Calculated properties

* tetragonal Ba2CoSi2O7, strained +3% in shear between [110] and [001]: rigid-ion Morse (force field) energy relative to the unstrained cell 1.674 meV/atom, shear stress 1.139 GPa
* cubic zinc telluride, (001)-plane biaxial strain: +0.8%: bond-order (force field) energy relative to the unstrained cell 0.714 meV/atom, mean in-plane stress, positive in tension 0.511 GPa
* SnSb2S2Te2, 2D form, under an in-plane biaxial strain of +1%: revPBE energy relative to the unstrained cell 1.067 meV/atom, mean in-plane stress, positive in tension 0.862 N/m
* SnWO5 in Pm, under uniaxial strain of +2.4% in the [001] direction: PET-OMat-S (machine-learned potential) energy relative to the unstrained cell 2.143 meV/atom, uniaxial stress, positive in tension 1.965 GPa